Computed values

HSE06+D3 run on orthorhombic Ba2FeS4 in Pnma, #62 finished: volume = 24.5 Å³ per atom